Computed values

At the r2SCAN+D3(BJ) level, ordered AlSe₀.₇₅S₀.₂₅ (space group Cm, No. 8) shows a cell volume per atom of 24 Å^3/atom.